Calculated properties

formula, symmetry, system, functional, result
SrAl4O7, #31, at a temperature of 300 K, DFT (r2SCAN), lattice thermal conductivity 2.0 W/(m K); isotopically pure lattice thermal conductivity 2.0 W/(m K); lattice thermal conductivity in 100 nm grains 1.9 W/(m K); lattice thermal diffusivity 0.94 mm²/s; isochoric heat capacity 2.09 MJ/(m³ K); heat capacity weighted anharmonic linewidth percent of frequency 4.6
ZnInGaSe4, I-4, at 300 K, r2SCAN+rVV10, lattice thermal conductivity 6.3 W/(m K); isotopically pure lattice thermal conductivity 6.4 W/(m K); lattice thermal conductivity in 100 nm grains 3.4 W/(m K); lattice thermal diffusivity 4.0 mm²/s; isochoric heat capacity 1.56 MJ/(m³ K); heat capacity weighted anharmonic linewidth percent of frequency 0.80
monoclinic Ga2S3, Cc, at 300 K, DFT (r2SCAN), lattice thermal conductivity 8.0 W/(m K); isotopically pure lattice thermal conductivity 8.0 W/(m K); lattice thermal conductivity in 100 nm grains 4.0 W/(m K); lattice thermal diffusivity 4.8 mm²/s; isochoric heat capacity 1.67 MJ/(m³ K); heat capacity weighted anharmonic linewidth percent of frequency 1.0
Ba2HfO4, #139, at a temperature of 600 K, DFT (r2SCAN), lattice thermal conductivity (a) 2.5 W/(m K); lattice thermal conductivity (b) 2.5 W/(m K); lattice thermal conductivity (c) 1.9 W/(m K)
ordered HfSe1.5S0.5, #164, at a temperature of 600 K, r2SCAN+rVV10, lattice thermal conductivity 3.6 W/(m K); isotopically pure lattice thermal conductivity 3.6 W/(m K); lattice thermal conductivity in 100 nm grains 2.3 W/(m K); lattice thermal diffusivity 2.1 mm²/s; isochoric heat capacity 1.66 MJ/(m³ K); heat capacity weighted anharmonic linewidth percent of frequency 6.3
perovskite RbCuF3, #140, at a temperature of 300 K, DFT (r2SCAN), lattice thermal conductivity (a) 1.8 W/(m K); lattice thermal conductivity (b) 1.8 W/(m K); lattice thermal conductivity (c) 3.5 W/(m K)
Ca2HfSnO6, #14, at a temperature of 300 K, DFT (r2SCAN), lattice thermal conductivity 5.9 W/(m K); isotopically pure lattice thermal conductivity 5.9 W/(m K); lattice thermal conductivity in 100 nm grains 4.0 W/(m K); lattice thermal diffusivity 2.3 mm²/s; isochoric heat capacity 2.62 MJ/(m³ K); heat capacity weighted anharmonic linewidth percent of frequency 2.0
In5As3S3, Pmm2, at 600 K, r2SCAN+rVV10, lattice thermal conductivity 1.7 W/(m K); isotopically pure lattice thermal conductivity 1.7 W/(m K); lattice thermal conductivity in 100 nm grains 1.2 W/(m K); lattice thermal diffusivity 1.2 mm²/s; isochoric heat capacity 1.45 MJ/(m³ K); heat capacity weighted anharmonic linewidth percent of frequency 5.4